Computed values

DFT (PBEsol) predicts that a slab cut parallel to the (101) plane of HfTiSi (thickness t ≈ 10 Å (ordered-cell indices), Ta substitution at the outermost Ti sites) has a density of states within about 0.2 eV of the Fermi energy of 0.994 states/eV per atom.
DFT (PBEsol) predicts that NaLaNiWO6 (No. 11) has a lattice parameter along the a axis of 5.490 Å, a b lattice parameter of 5.453 Å and a lattice parameter c of 7.774 Å.
DFT (LDA) predicts that the (001) surface of WAlO4 (P21/c) (10.0 Å film) has an electron work function of 4.30 eV.
DFT (PBEsol) predicts that Heusler ErCu2In has a computed band-gap energy of 0.00 eV.